Simulation summary

[r²SCAN+rVV10] TlGaO2(OH)2 in Cm: energy of formation = -1.3 eV/atom
[r²SCAN+rVV10] Ti27S52 in C2: volume = 20 Å³/atom
[r2SCAN] AgIn7Ge7O24(SO4) in P1: net moment = 0.0 μB/atom
[r2SCAN] Nb3Cu2Tl2 in I4/mmm: density = 10.27 g/cm³, cohesive energy = 4.33 eV/atom, states at Fermi level = 0.601 per eV per atom
[r2SCAN] Ta2B (ditantalum boride) in P-3m1, (01-13)-oriented surface: surface energy = 2.9 J/m2
[r2SCAN] Rb2Os2O9 in P1: energy of formation = -1.3 eV/atom
[r²SCANh] Ni2Zn14Si17P31 in P2: density = 3.42 g/cm³, energy above competing phases = 40 meV/atom
[r2SCAN] B1 zirconium monocarbide: density = 6.56 g/cm³, cohesive energy = 7.65 eV/atom, states at Fermi level = 0.129 per eV per atom; vs observed: density = 6.51 g/cm³, cohesive energy = 7.92 eV per atom (cubic, atomization energy from thermochemical data at 298 K)
[r2SCAN] ScHfZn4 in F-43m: volume = 16 Å³/atom
[HSE06] half-Heusler ZrIrAs: theoretical least direct gap = 1.06 eV, theoretical band gap with spin-orbit coupling = 0.87 eV
[r2SCAN] Ca5Ge4 in Pnma: volume = 26 Å³/atom
[RPBE] alpha-diplatinum silicide (remark: +0.04 eV on another face): adsorption energy of H less that of CO by RPBE = 1.14 eV
[r²SCAN+U] Ti19V4O48 in C2/m, (010)-oriented surface, on: anion: adsorption energy of H on an anion = -1.71 eV
[HSE06] CsCrGeSeS3 in R-3: theoretical band gap = 2.4 eV
[r²SCAN+rVV10] Cs2Sc3O2N2 in P21/m: energy of formation = -2.3 eV/atom
[r²SCAN+U] Co16SbO3(TeO3)7F16 in Pm: shear modulus = 43 GPa, Young's modulus = 110 GPa